| Formula | Symmetry | System | Theory | ΔH<sub>f</sub> [eV/atom] |
|---|---|---|---|---|
| tetragonal Sn<sub>3</sub>Ti<sub>4</sub>CaO<sub>12</sub> | I4mm | - | r2SCAN meta-GGA | -2.72 |
| rhombohedral CaSn<sub>2</sub>GeS<sub>6</sub>O<sub>24</sub> | R3 | - | r2SCANh | -1.61 |
| monoclinic HfY<sub>2</sub>O<sub>5</sub> | C2/c | - | r2SCAN meta-GGA | -3.81 |
| trigonal HgTi<sub>2</sub>N | P-3m1 | - | r2SCAN meta-GGA | -1.08 |
| tetragonal ZnBeGe<sub>2</sub>As<sub>4</sub> | I-4 | - | r2SCAN meta-GGA | -0.23 |
| monoclinic V<sub>4</sub>O<sub>9</sub> | C2/m | - | r2SCAN meta-GGA | -2.55 |
| trigonal Ta<sub>7</sub>Y<sub>3</sub>O<sub>22</sub> | P321 | - | HSE06 hybrid DFT | -3.19 |
| monoclinic V<sub>12</sub>Ag<sub>12</sub>BrF<sub>71</sub> | Pm | - | r2SCAN meta-GGA | -2.52 |
| Nd6Mg20In3 | R-3m | - | r2SCAN meta-GGA | -0.20 |
| trigonal ZnMg<sub>11</sub>Se<sub>12</sub> | P3m1 | - | r2SCAN+rVV10 | -1.38 |
| cubic BeMn<sub>16</sub>Nb<sub>15</sub> | Fm-3m | - | r2SCAN meta-GGA | 0.06 |
| triclinic Ba<sub>5</sub>Ta<sub>24</sub>O<sub>66</sub>B | P1 | - | r2SCAN meta-GGA | -3.12 |
| tetragonal SnSrSe<sub>2</sub> | P4/mmm | - | r2SCAN+rVV10 | -1.41 |
| orthorhombic TcTa<sub>11</sub>Ge<sub>24</sub> | Pmmm | - | r2SCAN meta-GGA | -0.14 |
| Hg12Zn6MoO17 | Cm | - | r2SCAN meta-GGA | -0.75 |
| rhombohedral InY<sub>3</sub>As<sub>2</sub>Te<sub>2</sub> | R-3m | - | r2SCAN meta-GGA | -1.46 |
| MgZnBe2Te4 | P2/m | - | r2SCAN meta-GGA | -0.50 |
| monoclinic InSc<sub>2</sub>Au<sub>2</sub>AgO<sub>6</sub> | C2/m | - | r2SCAN meta-GGA | -2.04 |
| Tl2SiF6 | P-3m1 | - | r2SCAN meta-GGA | -2.87 |
| tetragonal Hf<sub>5</sub>Te<sub>2</sub> | I4/mmm | - | r2SCAN+D4 | -0.47 |
| triclinic NbGa<sub>7</sub>O<sub>12</sub> | P-1 | - | r2SCAN meta-GGA | -2.10 |
| tetragonal Zn<sub>2</sub>Ru<sub>2</sub>La<sub>3</sub>P | I4/mmm | - | DFT (PBEsol) | -0.47 |
| monoclinic Al<sub>2</sub>H<sub>6</sub>B<sub>3</sub>C<sub>3</sub>P<sub>5</sub>O<sub>20</sub> | P2<sub>1</sub> | - | HSEsol | -2.07 |
| monoclinic SnMgPb<sub>2</sub>Ca<sub>2</sub>Te<sub>6</sub> | C2/m | - | r2SCAN+rVV10 | -0.98 |
| ScHfCN | P4/nmm | - | r2SCAN meta-GGA | -1.61 |
| tetragonal Cr<sub>15</sub>AcSr<sub>15</sub>AtO<sub>64</sub> | P-4 | - | r2SCAN meta-GGA | -2.49 |
| hexagonal NbRaO<sub>3</sub> | P6<sub>3</sub>/mmc | - | r2SCAN+rVV10 | -3.04 |
| monoclinic W<sub>5</sub>TaTi<sub>4</sub>N<sub>10</sub> | Cm | - | r2SCAN meta-GGA | -1.12 |
| cubic Ni<sub>3</sub>ZnLi<sub>2</sub>O<sub>8</sub> | P2<sub>1</sub>3 | - | r2SCAN meta-GGA | -1.38 |
| tetragonal MgBi<sub>2</sub>O<sub>4</sub> | P4/ncc | non-spin-polarized | HSE06 hybrid DFT | -1.46 |
| Sc2Zr2Tl4C3 | P-3m1 | - | r2SCAN meta-GGA | -0.58 |
| triclinic ordered CsK<sub>0.75</sub>Na<sub>0.25</sub>WS<sub>4</sub> | P1 | - | HSE06+D3 | -1.04 |